Calculated properties

When substitutional vanadium on an tantalum site in a-TaC (mean over sites) is calculated with DFT-r2SCAN (remark: a learned potential made the glass), the Bader effective charge of V, positive for electron loss is 1.26 e, the volume enclosed by the zero-flux surfaces around V is 10.3 Å3, the on-site magnetic moment of V is 0.4 Bohr magnetons and the distance from V to its nearest neighbor is 2.04 angstrom. When a shorted capacitor of tetragonal (P4mm) BaTiO3 (001) between Pt(001) electrodes (17 cation planes thick, ending in TiO2, fcc Pt strained to fit the film, abrupt single-domain model) is calculated with PBEsol in Quantum ESPRESSO on r2SCAN+rVV10 geometries (remark: not checked against measurements; carriers spilled into the film in r2SCAN+rVV10, so barriers and fields reflect a pinned band edge, not the interface), the out-of-plane electric field in the film (negative when opposite to the polarization) is -1.6 MV/cm. When an O atom (bonded to 3 Hf at 2.01 to 2.15 Å; 2.4 Å from the defect's centre; 6.5 Å into the amorphous HfO2 from the other interface) at an O vacancy (charge +2; 5.1 Å into the amorphous HfO2 from the interface) in a stack of single-layer MoS2 with an amorphous HfO2 overlayer is calculated with HSE06 ΔSCF on HSE06+D3(BJ) geometries (remark: atoms' shifts narrowly missed their lab check; one small model of the interface; includes a wider rearrangement of the stack), the core-level shift (CLS) of O 1s from its mean binding energy inside the pristine (defect-free) amorphous HfO2 is 0.95 eV. We ran r2SCAN + one-dimensional multiphonon theory with HSE06 coupling on Cu on Ti's site in tetragonal SrTiO3 in I4/mcm (net spin 0 μB at charge +1 and 1 μB at charge 0) (remark: depends on the cell's size; may include a distortion of the host itself; other routes probably dominate; such values missed their lab check badly, and real capture can be far faster) and found that its σn(T = 300 K) for direct multiphonon capture of an electron at a defect of charge +1 is 7.9e-19 cm². When substitutional platinum on an titanium site in a-Ti38B25N37 (mean over sites) is calculated with PBEsol on r2SCAN geometries (remark: not checked against measurements; a learned potential made the glass; sites were chosen for an easy hop of the host's atom), the vacancy-mediated migration barrier into an adjacent Ti vacancy is 0.99 eV. We ran HSE06 on r2SCAN geometries on an In atom (neighbours O at 2.08, 2.16, 2.20 and 2.44 Å; nearest metal Ga at 3.06 Å; 2.11 Å from the defect) with the most spin in its sphere at an O vacancy holding one H (charge 0; as H on metal; the missing O was bonded to 1 In and 2 Ga; nearest metals Ga at 1.7 Å, In at 2.1 Å, Ga at 2.4 Å, In at 3.0 Å and Ga at 3.6 Å) in amorphous In-Ga-O with In:Ga = 1:2 (remark: a learned potential made the glass; it may ionize in a larger cell; this form is never the stable one in HSE06) and found that its s-orbital spin population in the atom's PAW sphere is 0.213 electrons, its atomic p spin population (PAW sphere) is 0.074 electrons and its local d spin magnetization in the PAW sphere is 0.001 electrons. We ran r2SCAN+rVV10 on a C atom (in C5HF6O2; bonded to O and 2 C; one of 2 alike) of reacted hexafluoroacetylacetone (enol) (split into C5HF6O2 (on Cu) and H (on O)) on clean Cu2O(111) surface (coverage 0.81 per nm²) (remark: another termination may be more stable; the surface is metastable, as it has a lower form; includes a rearrangement of the slab; other products may be lower) and found that its d_C-O is 1.26 angstrom, its minimum C–C bond length is 1.40 angstrom, its largest bond length d(C–C) is 1.54 angstrom and its vertical distance above the highest heavy atom of the adsorbate-free surface is 2.0 angstrom. We ran DFT-PBEsol on amorphous Ru35Zr65 (melt-quenched) (remark: not fully relaxed; a learned potential made the glass) and found that its closest Ru···Ru contact is 2.54 angstrom, its shortest Ru–Zr nearest-neighbor distance is 2.43 angstrom and its closest Zr···Zr contact is 2.79 angstrom.